Calculated properties

crystal, space group, case, functional, electron affinity [eV]
ordered MgCl1.5Br0.5, "P-6m2, #187", "(11-20) surface plane, thickness t = 10.8 Å", revTPSS, 3.25